At the ωB97X-D3(BJ) level, gaseous Al(iPr)Cl⁺ (singlet, cation of: chloro(isopropyl)aluminium) shows a centre-to-ligand Al–C distance of 1.944 angstrom, an Al–Cl distance of 2.015 angstrom and a θ_C-Al-Cl of 178 °.
At the HISS level, interstitial hydrogen near the interface between HfO2 and Si(001) (7.9 Å into the Si from interface 2, the lower (001) face of Si against HfO2, bonded to 2 Si at charge +1, bonded to 1 Si at charge -1, Fermi level at the VBM of Si, against H2 molecules) (remark: one site in one model; not checked against measurements) shows a ΔHf (q = 0) of 1.81 eV and a ΔHf (q = -1) of 2.84 eV.
According to r2SCAN meta-GGA, carbon at the Σ3 (112)[1-10] symmetric tilt grain boundary in fcc rhodium (best interstitial site found, one segregated atom per 0.71 nm² of boundary plane) (remark: this method missed its lab check) has a solute trapping energy relative to an interstitial site in bulk Rh, negative if trapped of -0.46 eV.
According to r2SCAN meta-GGA, a vacancy of B next to interstitial H in h-BN in P63/mmc (at the measured lattice, charge -1, C2v symmetry) has a length of the defect's H-N bond of 1.021 angstrom, a H···A distance (A = nearest acceptor faced by the defect H, here N) of 1.859 angstrom and a total spin moment m_spin of 1 μ_B.
At the r2SCAN meta-GGA level, self-trapped holes (a peroxide at charge +2) in amorphous InGaZnO4 (cooled at 3 K/ps) (on atoms within a few Å of an O site at the top of the valence band, originally bonded to Zn at 1.86 Å, In at 2.03 Å, In at 2.10 Å, Fermi level at the conduction band minimum, against the perfect film) (remark: a learned potential made the glass; not checked against measurements, and a related check on crystals missed; one site in one model) shows a charged-state formation energy (q = +2) of 2.47 eV.
According to r2SCAN+rVV10//rev-vdW-DF2, the reaction CH3CO* → CH3C* + O* on Ni/Si-terminated NiSi(111) (remark: not checked against measurements) has a ΔrE for separately adsorbed species of -0.85 eV.
According to PBE0-D3(BJ), the gas-phase reaction B(OMe)3 + H2O → B(OH)(OMe)2 + MeOH has a magnitude of the imaginary frequency at the transition state of 1202 1/cm, an internuclear distance of the partially broken O-H bond in the activated complex of 1.202 angstrom, an internuclear distance of the partially broken B-O bond in the activated complex of 1.581 angstrom, an interatomic distance between oxygen and hydrogen in the transition state, for the bond that forms of 1.223 angstrom and an interatomic distance between boron and oxygen in the transition state, for the bond that forms of 1.600 angstrom.
At the PBE0-D3(BJ)//ωB97X-D3(BJ) level, the gas-phase dissociative ionization e⁻ + BMe2(OCH2CF3) → BMe(OCH2CF3) + CH3⁺ + 2 e⁻ (remark: not checked against measurements) shows a thermodynamic threshold (T = 0 K) of 14.29 eV.